Simulation summary

Calculations on C16H19NO3 (space group P-1, #2) with r2SCAN+rVV10 yield a splitting of the top two valence bands of 0.41 eV.

With r2SCAN, we obtain for rubidium tin oxide (Rb2SnO2) (space group P212121, #19) a splitting of the top two valence bands of 0.07 eV.

With r2SCAN+rVV10, we obtain for C18H13Br3N2O (space group P-1, #2) a splitting of the top two valence bands of 0.00 eV.

Calculations on Sr2LiSiO4F (space group P21/m, #11) with r2SCAN yield a splitting of the top two valence bands of 0.05 eV.

With r2SCAN, we obtain for TiRb2Cl2F4 (space group C2/m, #12) a splitting of the top two valence bands of 0.01 eV.

With r2SCAN, we obtain for lutetium silver sulfide (LuAgS2) (space group I41/amd, #141) a splitting of the top two valence bands of 0.00 eV.

Calculations on C6H11ClNO2Rh (space group P-1) with r2SCAN+rVV10 yield a splitting of the top two valence bands of 0.11 eV.

With r2SCAN, we obtain for Ca2AcNbN4 (space group Pmn21) a splitting of the top two valence bands of 0.08 eV.

Calculations on C10H16AgF6N4P (space group C2/c) with r2SCAN+rVV10 yield a splitting of the top two valence bands of 0.62 eV.

Calculations on C3H8NaO6P (space group P21/c, #14) with r2SCAN+rVV10 yield a splitting of the top two valence bands of 0.00 eV.

Calculations on tetragonal perovskite TaSrO2N with r2SCAN yield a splitting of the top two valence bands of 0.31 eV.

Calculations on TeSO4 (space group C2/c, #15) with r2SCAN+rVV10 yield a splitting of the top two valence bands of 0.61 eV.